First-principles data

* short-circuited TiN(111)/wz-AlN(0001)/TiN(111) heterostructure with each electrode terminated by its Ti plane, 8 cation planes thick, rock-salt TiN strained to fit the film, abrupt single-domain model, with 1 N added for each outermost cation at its top interface, polarized away from the top interface, at the interface that the polarization points toward: r2SCAN+rVV10 (remark: not checked against measurements; an electrode reconstructed; the film reconstructed here) areal density of contacts from the film's Al to the electrode's Ti 36.0 per nm², shortest length of contacts from the film's Al to the electrode's Ti 2.86 Å, mean length of contacts from the film's Al to the electrode's Ti 2.87 Å